compound	symmetry	theory	result
MnPdCu4	C2/m	DFT (r2SCAN)	elastic stiffness constant C<sub>11</sub> 210 GPa; elastic stiffness constant C<sub>12</sub> 133 GPa; elastic stiffness constant C<sub>13</sub> 104 GPa; elastic stiffness constant C<sub>22</sub> 182 GPa; elastic stiffness constant C<sub>23</sub> 135 GPa; elastic stiffness constant C<sub>33</sub> 223 GPa
La<sub>3</sub>Pd<sub>2</sub>CuIn<sub>3</sub>	P-62m	DFT (r2SCAN)	elastic stiffness constant C<sub>11</sub> 103 GPa; elastic stiffness constant C<sub>12</sub> 40.9 GPa; elastic stiffness constant C<sub>13</sub> 77.3 GPa; elastic stiffness constant C<sub>33</sub> 95.8 GPa; elastic stiffness constant C<sub>44</sub> 42.7 GPa
MgGeTe<sub>2</sub>	R-3m	r2SCAN+rVV10	elastic stiffness constant C<sub>11</sub> 97.8 GPa; elastic stiffness constant C<sub>12</sub> 26.8 GPa; elastic stiffness constant C<sub>13</sub> 35.5 GPa; elastic stiffness constant C<sub>33</sub> 85.9 GPa; elastic stiffness constant C<sub>44</sub> 37.9 GPa; elastic stiffness constant C<sub>14</sub> 10.5 GPa
KLi<sub>2</sub>(OH)<sub>3</sub>	P2<sub>1</sub>/m	r2SCAN+rVV10	elastic stiffness constant C<sub>44</sub> 13.9 GPa; elastic stiffness constant C<sub>55</sub> 23.7 GPa; elastic stiffness constant C<sub>66</sub> 19.3 GPa; elastic stiffness constant C<sub>15</sub> 9.0 GPa; elastic stiffness constant C<sub>25</sub> -0.8 GPa; elastic stiffness constant C<sub>35</sub> 3.5 GPa